Computed values

Q: What does CHGNet 0.3.0+D3(BJ) (machine-learned potential) give for cubic perovskite CdCsF3 (+3.6% uniaxial deformation along [001], cell otherwise fixed)?
A: The ΔE vs. the undeformed cell is 5.899 meV atom⁻¹ and the uniaxial stress σ (positive in tension) is 2.578 GPa.